Bi₄SnS₇ (#164), +2.4% strain applied along the [112̄0] axis
functional: r2SCAN+rVV10
calculated band gap: 0.65 eV